Formula	Space group	Functional	Remark	Result
MoIr4Cu3Al4	C2, #5	HSE06	doubtful: it includes the strain energy of another functional's geometry	E_form -0.4 eV per atom
purple gold (AuAl2)	-	HSE03	-	N(E) within ~0.4 eV of E_F 0.271 states/eV per atom